Calculated properties

optB88-vdW gives Li₃MoO₃F₃ [R3, No. 146] a V/N of 10.5 Å³ per atom. PBEsol predicts that CsRb3Mg4Bi4 [I4mm] has a V/N of 35.7 Å³ per atom. SevenNet-l3i5 (machine-learned potential) gives TiCu₂Sn [P4/mmm, No. 123] a V/N of 15.9 Å³ per atom. PET-OMAD-S (machine-learned potential) predicts that W₂NbIr [Ama2, No. 40] has a V/N of 15.8 Å³ per atom.